Computed values

Task: estimate the PBE0@PBE result for the ordered Zn0.5Cd0.5Te(110) surface (I-42d) (4.5 Å film).
Answer: electron affinity 2.6 eV